Simulation summary

## antiperovskite NNi₃Zn, (100) slab
RPBE results
adsorption energy of H by RPBE: -0.27 eV
adsorption energy of OH by RPBE: -0.14 eV
adsorption energy of H less that of OH by RPBE: -0.13 eV

## PdPtF8 in C2, (010) surface
r2SCAN+rVV10 results
remark: may be polar
surface energy: 0.59 J/m2

## Cu₃Ga₄Se₈ in P1
r2SCAN+rVV10 results
density: 5.49 g/cm³
energy above competing phases: 15 meV/atom
cohesive energy: 3.63 eV/atom
states at Fermi level: 0.38 per eV per atom

## C₅TiW₄ in P6₃/mmc, (101̄1) slab
DFT-r2SCAN results
surface energy: 3.69 J/m2

## Ag₈B₇GdHg₁₅Se₃₂Zn in P2
r2SCAN+rVV10 results
energy of formation: -0.24 eV/atom

## Na₂B₇C₂N₄H₃ in Pm, Be incorporated on the B sublattice (Be_{B})
derived from HSE06, and from the study of a defect (r2SCAN, against HSE06's band edges) results
distance of the dopant's acceptor level from the nearer band edge: 0.72 eV

## Fe₁₁Ge₁₂Mn₉ in C2/m
DFT-r2SCAN results
computed band gap: 0.00 eV

## Cs₄HfO₄ in Ibam
r2SCAN+rVV10 results
density: 5.07 g/cm³
energy above competing phases: 85 meV/atom
cohesive energy: 4.56 eV/atom